4H-SiC (space group P63mc), interstitial Ta | G₀W₀@r²SCAN + r²SCAN relaxation energies (remark: a lower state may be missing; spin-orbit coupling matters here, and is left out; less sure for a partly filled d or f shell; the host's gap may be too narrow; not converged with the cell's size; not checked against measurements) | (+2/+1) charge transition level above the VBM: 1.83 eV | (+1/0) charge transition level above the VBM: 2.54 eV | (0/-1) charge transition level above the VBM: 2.93 eV